Calculated properties

At the r2SCAN+rVV10 level, Ba2CaIn2As4 (space group C2/m) shows a Pugh ratio (K/G) of 1.77, a vl of 3.77 km s⁻¹, a transverse sound velocity of 2.14 km s⁻¹, an average sound speed v_avg of 2.38 km s⁻¹, a Debye temperature of 231 K and a glass limit of κ_lat of 0.48 W/m·K. According to r²SCAN, tetragonal Ni9SnSi2 (space group P4/mmm) (remark: metallic, and in good metals electrons carry most of the heat) has a Pugh ratio (K/G) of 2.11, a vl of 6.38 km s⁻¹, a transverse sound velocity of 3.44 km s⁻¹, an average sound speed v_avg of 3.84 km s⁻¹, a Debye temperature of 512 K and a glass limit of κ_lat of 1.5 W/m·K. At the r²SCAN level, tetragonal BaLa3Ag4 (space group P4/mmm) (remark: metallic, and in good metals electrons carry most of the heat) shows a Pugh ratio (K/G) of 2.72, a vl of 3.12 km s⁻¹, a transverse sound velocity of 1.55 km s⁻¹, an average sound speed v_avg of 1.74 km s⁻¹, a Debye temperature of 168 K and a glass limit of κ_lat of 0.37 W/m·K. According to r²SCAN, GdCuSn (space group P63mc) (remark: metallic, and in good metals electrons carry most of the heat) has a Pugh ratio (K/G) of 1.50, a vl of 4.24 km s⁻¹, a transverse sound velocity of 2.52 km s⁻¹, an average sound speed v_avg of 2.79 km s⁻¹, a Debye temperature of 297 K and a glass limit of κ_lat of 0.66 W/m·K. At the r²SCAN level, CsAuF6 (space group R-3) shows a Pugh ratio (K/G) of 2.46, a vl of 2.12 km s⁻¹, a transverse sound velocity of 1.09 km s⁻¹, an average sound speed v_avg of 1.22 km s⁻¹, a Debye temperature of 139 K and a glass limit of κ_lat of 0.35 W/m·K. According to r²SCAN, monoclinic SrLa3Rh4O12 (space group Pm) (remark: metallic, and in good metals electrons carry most of the heat) has a Pugh ratio (K/G) of 3.19, a vl of 6.00 km s⁻¹, a transverse sound velocity of 2.82 km s⁻¹, an average sound speed v_avg of 3.17 km s⁻¹, a Debye temperature of 408 K and a glass limit of κ_lat of 1.2 W/m·K. At the r²SCAN level, cubic PdPt3 (space group Pm-3m) (remark: metallic, and in good metals electrons carry most of the heat) shows a Pugh ratio (K/G) of 3.98, a vl of 4.12 km s⁻¹, a transverse sound velocity of 1.79 km s⁻¹, an average sound speed v_avg of 2.02 km s⁻¹, a Debye temperature of 243 K and a glass limit of κ_lat of 0.70 W/m·K. According to r²SCAN, rhombohedral HfH2S (space group R3m) has a Pugh ratio (K/G) of 1.49, a vl of 5.49 km s⁻¹, a transverse sound velocity of 3.27 km s⁻¹, an average sound speed v_avg of 3.62 km s⁻¹, a Debye temperature of 485 K and a glass limit of κ_lat of 1.4 W/m·K.